First-principles data

Compound	Space group	System	Functional	Result
PbMnCl2I2	-	2D form	GGA-PBEsol	ionization energy 5.88 eV
CoAuSn4	C2/m	-	LDA (VWN)	magnetic moment 0.07 μ_B/atom